Calculated properties

Within r²SCAN+rVV10, Hg3GeS2F6 in P-3m1 is found to have a distance to the next valence band of 0.00 eV.